DFT results

oxygen vacancy (V_O) in the vicinity of the SiO2/Si(110) interface, 5.0 Å into the amorphous SiO2 from interface 1, total charge 0, reaction: Si-Si + H2 → Si-H + H-Si | HISS + transition-state theory with a kT/h prefactor (remark: one path at one site in one model; not checked against measurements) | common logarithm of the forward rate coefficient in s⁻¹, with zero-point correction, at 125 °C -15.0 | common logarithm of the forward rate coefficient in s⁻¹, with zero-point correction, at 400 °C -3.4 | log10(k_rev/s⁻¹) with zero-point energy correction at 125 °C -22.5 | log10(k_rev/s⁻¹) with zero-point energy correction at 400 °C -7.8